formula	symmetry	method	enthalpy of formation [eV/atom]	experiment
α-germanium telluride	No. 160	RPBE	-0.11	formation enthalpy = -7.8 kcal/mol (298 K)